CGa₄O₄ (Cmc2₁); DFT-PBEsol; ΔH_f -1.4 eV/atom
Ir₃Rh (C2/m), (010) facet, 8.1 Å thin film; DFT-PBEsol; γ_surf 3.3 J/m^2
AlGaIn₂O₆ (Cm); PBE+D3(BJ) (remark: doubtful: it includes the strain energy of another functional's geometry); ΔH_f -1.9 eV/atom
NaPSn (P6₃mc), (112̄0) facet, 9.8 Å thin film; DFT-r2SCAN; IP 3.9 eV
Ge₂PtZr (Pmn2₁), (100) facet, 8.1 Å thin film; DFT-r2SCAN; electronic density of states near the Fermi level (within about 0.2 eV) 0.459 states/eV per atom
hafnium titanate (P2₁2₁2), (010) facet, 5.1 Å thin film; DFT-PBE; IP 6.7 eV
Ti (Fm-3m); revPBE; electronic density of states near the Fermi level (within about 0.2 eV) 1.634 states/eV per atom; Fermi-surface average of v_F 3.546 10⁵ m/s
HfSe₆TiZr (P3m1), Nb incorporated on the Hf sublattice (NbHf), substituted fraction x = 1/4; PET-OMat-S (machine-learned potential) (remark: doubtful: it includes the strain energy of another functional's geometry); ΔE_sub 1.8 eV
Al₃AsGaP₃ (Pmm2), neutral missing Ga atom (VGa), 32-atom supercell, referenced to the pure elements; MS2 (remark: doubtful: it includes the strain energy of another functional's geometry); defect formation energy 4.8 eV
IrRu₅ (R32), Co incorporated on the Ir sublattice (CoIr), substituted fraction x = 1/4; DFT-r2SCAN; ΔE_sub 0.9 eV
CeCuP₂Zn (P3m1); DFT (LDA); largest on-site spin moment 0.720 μB
beta-silicon nitride, neutral N-on-Si antisite (NSi), 28-atom cell, N-rich growth conditions; DFT-PBE; defect formation energy 7.4 eV
scheelite-type lead molybdate, (001) facet, 6.0 Å thin film; DFT-PBEsol; average nearest-neighbor distance ⟨d_NN⟩ 1.889 Å; separation of the film's two opposite outermost atomic planes 4.683 Å; shortest interatomic distance d_min 1.730 Å
AlN₂Sc (R3̄m), (112̄0) facet, 9.1 Å thin film; PET-OMat-S (machine-learned potential); γ_surf 2.5 J/m^2
Al₄As₂InP₃ (R3m); DFT-PBE; conduction-band effective mass 0.35 m_e
B3 aluminum arsenide, (110) facet, 14.1 Å thin film; r2SCAN+D3(BJ) (remark: doubtful: it includes the strain energy of another functional's geometry); γ_surf 1.0 J/m^2